First-principles data

According to r²SCAN with HSE06's shift, amorphous Ge15Se65Te20 (remark: a learned potential made the glass) has a real part of the refractive index at 1550 nm of 2.969.